Calculated properties

| crystal | system | functional | remark | result |
|---|---|---|---|---|
| CH3CC(a) → CH2CC(a) + H(a) on the Si-terminated (10-12) face of TaSi2 | - | rev-vdW-DF2 | not checked against measurements | reaction energy (each species adsorbed separately) 0.46 eV |
| amorphous In-Ga-Zn oxide (In:Ga:Zn = 10:1:1) | O atom (bonded to 4 In; 2.52 Å from the defect) at interstitial H (charge +1; as a hydroxyl; nearest metals In at 2.5 Å, In at 2.7 Å, Zn at 2.7 Å, In at 2.9 Å and In at 3.1 Å) | HSE06 on r2SCAN geometries | such values missed their lab check; a learned potential made the glass | quadrupole coupling C_Q of ¹⁷O 1.63 MHz |